baddeleyite-type hafnium(IV) oxide, Y on the Hf site neighboring Nb on the Hf site, charge -1, spin 1/2, about C1 symmetry, nucleus: O with 1 Hf at 2.01 Å, 1 Nb at 2.02 Å and 1 Y at 2.27 Å, 2.02 Å from the atom with the most spin
functional: r2SCAN on HSE06 geometries
C$_{Q}$(¹⁷O): -1.79 MHz
integrated spin magnetization in the atom's Voronoi volume: 0.040 electrons

α-aluminum(III) oxide [R$\bar{3}$c], Ge on the Al site neighboring Ge on the Al site, charge +1, spin 1/2, about C3 symmetry, nucleus: O with 3 Al at 1.85 to 2.00 Å and 1 Ge at 1.89 Å, 1.89 Å from the atom with the most spin, mean of 3 alike
functional: r2SCAN on HSE06 geometries
remark: this charge is never the stable one; the sign means little, as η is near 1
C$_{Q}$(¹⁷O): 2.71 MHz

HfSiO4 [I41/amd], Mn on Hf's site, charge -1, spin 2, about C2v symmetry, nucleus: O with 1 Si at 1.63 Å, 1 Mn at 2.10 Å and 1 Hf at 2.21 Å, 2.1 Å from the atom with the most spin, mean of 2 alike
functional: PBEsol on HSE06 geometries
remark: the sign means little, as η is near 1
C$_{Q}$(¹⁷O): 3.34 MHz

rock-salt magnesium monoxide, N on the O site neighboring B on the Mg site, charge -1, spin 1/2, about Cs symmetry, nucleus: O with 1 B at 1.50 Å and 5 Mg at 2.10 to 2.35 Å, 1.5 Å from the atom with the most spin
functional: r2SCAN on HSE06 geometries
remark: this charge is never the stable one
C$_{Q}$(¹⁷O): -3.85 MHz
integrated spin magnetization in the atom's Voronoi volume: 0.055 electrons

HfZrO4 [Pc], W on Hf's site next to a vacancy of O, polar orthorhombic phase, Hf and Zr in alternate (001) planes, charge +3, spin 1/2, on the O site with 2 Hf and 2 Zr at a mean 2.19 Å, about C1 symmetry, nucleus: O with 1 W at 1.81 Å, 1 Hf at 2.38 Å and 1 Zr at 2.40 Å, 1.81 Å from the atom with the most spin
functional: DD-PBE0 on HSE06 geometries
remark: the sign means little, as η is near 1
C$_{Q}$(¹⁷O): -0.98 MHz

baddeleyite (zirconium(IV) oxide), Ti on the Zr site neighboring Mg on the Zr site, charge -1, spin 1/2, about C1 symmetry, nucleus: O with 3 Zr at 2.03 to 2.18 Å, 2.93 Å from the atom with the most spin
functional: r2SCAN on HSE06 geometries
remark: this charge is never the stable one
C$_{Q}$(¹⁷O): -0.92 MHz
integrated spin magnetization in the atom's Voronoi volume: 0.029 electrons

wurtzite zinc monoxide, Mg on the Zn site neighboring Ag on the Zn site, charge 0, spin 1/2, about C1 symmetry, nucleus: O with 4 Zn at 1.98 to 2.00 Å, 3.05 Å from the atom with the most spin
functional: r2SCAN on HSE06 geometries
C$_{Q}$(¹⁷O): 0.61 MHz
integrated spin magnetization in the atom's Voronoi volume: 0.013 electrons

rutile germanium(IV) oxide [P4$_{2}$/mnm], Au on the Ge site, charge -1, spin 1, about D2h symmetry, nucleus: O with 2 Ge at 1.82 to 1.84 Å and 1 Au at 2.08 Å, 2.08 Å from the atom with the most spin, mean of 4 alike
functional: r2SCAN on HSE06 geometries
C$_{Q}$(¹⁷O): 8.14 MHz
integrated spin magnetization in the atom's Voronoi volume: 0.154 electrons

β-Ga2O3 [C2/m], Sr on Ga's site, charge +2, spin 3/2, on the Ga site with 6 O at a mean 2.00 Å, about Cs symmetry, nucleus: O with 2 Ga at 1.87 Å and 1 Sr at 2.34 Å, 3.82 Å from the atom with the most spin
functional: PBEsol on HSE06 geometries
remark: a lower, rearranged state exists; a state with opposed spins is lower; the ground state is unsure; the sign means little, as η is near 1
C$_{Q}$(¹⁷O): -4.98 MHz

ZrSiO4 [I41/amd], Al on Si's site next to interstitial H, charge -1, spin 1/2, about C1 symmetry, nucleus: O with 1 Si at 1.60 Å and 2 Zr at 2.19 to 2.20 Å, 2.19 Å from the atom with the most spin
functional: DD-PBE0 on HSE06 geometries
remark: this charge is never the stable one; the sign means little, as η is near 1
C$_{Q}$(¹⁷O): -2.72 MHz